Simulation summary

## LaBrClI (space group Pm), 3 + 3 superlattice
SCAN+rVV10 results
remark: doubtful: it includes the strain energy of another functional's geometry
formation enthalpy: -2.45 eV/atom

## CePtSi (space group I4<sub>1</sub>md)
r2SCAN results
formation enthalpy: -1.17 eV/atom

## GeBiSe (space group C2/m)
HSE06+D3(BJ) results
remark: doubtful: it includes the strain energy of another functional's geometry
formation enthalpy: -0.06 eV/atom

## TiTaWCo (space group F-43m)
HSE06 results
formation enthalpy: 0.00 eV/atom

## ordered SrPt<sub>2</sub>Sn<sub>0.5</sub>Ge<sub>0.5</sub>Si (space group P2<sub>1</sub>/m), periodic 2/2 multilayer
r2SCAN results
formation enthalpy: -0.92 eV/atom

## Sr2CdNBi (space group P4/mmm)
PET-MAD-S 1.6 (machine-learned potential) results
formation enthalpy: -0.76 eV/atom

## S<sub>2</sub>Se<sub>2</sub>SrY<sub>2</sub> (space group P2), periodic 2/2 multilayer
HSE06 results
formation enthalpy: -2.26 eV/atom

## Cl<sub>6</sub>CuInK<sub>2</sub> (space group Fm-3m)
PBEsol results
formation enthalpy: -1.36 eV/atom